At the DFT-PBE level, lacunar spinel Mo4GaSe8 (remark: doubtful) shows a density of states within about 0.4 eV of the Fermi level of 0.375 states/eV per atom and a spin polarisation near the Fermi level of -24.79 %.

At the DFT-PBE level, ordered In0.25Ga0.75As in R3m, rhombohedral (on the lattice of InGa3P4) shows a mean distance to the nearest neighbour of 2.407 Å and a mean distance from the As site to its 4 nearest neighbours of 2.437 Å.

At the DFT-PBEsol level, MgPtO2 in R-3m, rhombohedral shows a density of states within about 0.2 eV of the Fermi level of 0.913 states/eV per atom and a mean Fermi velocity of 2.631 10⁵ m/s.

At the SCAN level, GeSi2O6 in C2, monoclinic shows a computed band gap of 5.20 eV.